Crystal & Symmetry & Case & Method & Remark & Hole mass (harmonic mean over directions) [m_e] \\
\hline
triclinic ordered Hf$_{0.25}$Zr$_{0.75}$O$_2$ & P1, No. 1 & - & r²SCAN+rVV10 & - & 1.902 \\
triclinic C$_7$H$_6$BrN$_3$O$_4$S$_2$ & P1, No. 1 & - & r²SCAN+D3(BJ)-ATM & doubtful & 4.812 \\
monoclinic C$_8$H$_2$Cl$_4$O$_4$ & C2/m, No. 12 & at 6 GPa & rVV10 & - & 2.461 \\
CaLaAlS4 & P21/m & - & GGA-PBEsol & - & 0.580 \\